AlSb in Cmcm / DFT-PBE / mean density of states in a window of roughly ±0.2 eV centred on E$_{F}$: 0.323 states/eV per atom
3R-WS$_{2}$, two-dimensional crystal, 1-layer slab / DFT-PBE / computed minimum direct energy gap: 1.846 eV; vs measured: bulk WS2 (3R, R3m): smallest direct gap 2.06 eV (77 K, A exciton transition energy, exciton binding not added)
InGaTe$_{2}$ in Pm, Cd atom occupying an In lattice site (CdIn) (site 1 of 3), 16.7% Cd-doped / DFT-PBEsol / cell parameter a: 7.295 Å / unit-cell parameter b: 4.222 Å / c-axis lattice parameter: 10.39 Å / average distance from the dopant site to its 6 nearest neighbors: 2.987 Å / per-atom volume change ΔV/V$_{0}$: -0.681 %
ω-Zr in P6/mmm / DFT-PBE / mean density of states in a window of roughly ±0.2 eV centred on E$_{F}$: 0.980 states/eV per atom / average electron speed at the Fermi level: 3.193 10⁵ m/s